Simulation summary

monoclinic hafnium oxide (P21/c), Sr_Hf–F_O complex, charge -1, on the O site with 3 Hf at 2.04 to 2.14 Å, atom: Sr with 6 O at 2.27 to 2.44 Å and 1 F at 2.30 Å, part of the defect / r2SCAN / QTAIM atomic charge of Sr in the ground state 1.59 e
hexagonal lanthanum oxide, Sr_La–Al_La complex, charge -1, atom: Sr with 7 O at 2.40 to 2.83 Å, part of the defect / r2SCAN / QTAIM atomic charge of Sr in the ground state 1.57 e